DFT results

compound & case & method & remark & result \\
\hline
bare α-Al2O3(0001) & I atom (bonded to Ti, and to Al of the surface; I-Ti 3.14 Å, I-surface Al 2.61 Å; one of 2 alike) of intact adsorbed TiI4, coverage 0.73 per nm² & r²SCAN ΔSCF on r²SCAN+rVV10 geometries & not checked against measurements; partly dissociated, with a bond stretched by over 18%; at best metastable, as a reacted form is lower & core-level I 3d5/2 binding-energy shift (relative to I bonded to Ti in gaseous titanium tetraiodide) -1.68 eV; initial-state part of the I 3d5/2 shift (relative to I bonded to Ti in gaseous titanium tetraiodide) -0.94 eV; final-state (screening) part of the I 3d5/2 shift (relative to I bonded to Ti in gaseous titanium tetraiodide) -0.74 eV \\
wurtzite ZnO(10-10) face after fluorination to 11.9 F atoms per nm² & I atom (bonded to 2 Zn of the surface) of reacted SiH2I2 (split into FH2ISi (with F from the slab, with no bond to the surface) and I (on Zn)), coverage 0.75 per nm² & HSE06 ΔSCF on r²SCAN+rVV10 geometries & not checked against measurements; the surface is metastable, as it has a lower form; other products may be lower & I 3d5/2 binding energy minus that of I bonded to Si in gaseous SiH2I2 0.00 eV \\
clean GaN(10-10) slab & I atom (in H2ISi; bonded to Si, and to Ga of the surface) of reacted SiH2I2 (split into H2ISi (on Ga and N) and I (on Ga)), coverage 1.01 per nm² & r²SCAN ΔSCF on r²SCAN+rVV10 geometries & not checked against measurements; other products may be lower & I 3d5/2 binding energy minus that of I bonded to Si in gaseous SiH2I2 -1.11 eV; initial-state contribution to the I 3d5/2 core-level shift relative to I bonded to Si in gas-phase SiH2I2 0.55 eV; final-state effect on the I 3d5/2 core-electron binding energy shift from I bonded to Si in gaseous SiH2I2 -1.66 eV \\
Si(100)-(2×1):H,NH2 with one of each on every dimer and all NH2 along the same edge of the row & I atom (bonded to Si) of intact adsorbed SiH2I2, coverage 0.85 per nm² & HSE06 ΔSCF on r²SCAN+rVV10 geometries & not checked against measurements; at best metastable, as a reacted form is lower & I 3d5/2 binding energy minus that of I bonded to Si in gaseous SiH2I2 -2.41 eV \\